First-principles data

Compound & Space group & System & Functional & Result \\
\hline
Cr1 Os1 Ta2 & Fm-3m, No. 225 & - & r2SCAN meta-GGA & G 131 GPa; Young's modulus E 339 GPa \\
Pa3Ge & Pm-3m & (111) surface & r2SCAN meta-GGA & workfunction 3.47 eV \\